First-principles data

According to r2SCAN, heavily doped AlAs (F-43m) with 1.56% substitution of Al by Sn ([Sn] = 3.4×10²⁰ cm⁻³) (periodically repeated neutral dopants, lattice constants fixed at the undoped r2SCAN values, no SOC) (remark: the same calculation in HSE06 missed its lab check; its carriers are neither clearly free nor bound) has a calculated E_g(doped) − E_g(undoped), taken between host-like band edges of -0.010 eV.